Sc2GeS (space group I-42d, #122) by PET-MAD-S 1.6 (machine-learned potential) → lowest optical phonon at the zone centre (negative if imaginary) 16.61 cm⁻¹
FeSi2 (space group Fm-3m, #225), (111) in-plane biaxial strain of +0.5% by DFT-PBEsol → lowest optical phonon at the zone centre (negative if imaginary) 307.1 cm⁻¹